{"compound": "cristobalite-type BPO4", "space_group": "I-4", "system": "r2SCAN-optimized structure", "method": "HSE", "computed band-gap energy [eV]": 9.51}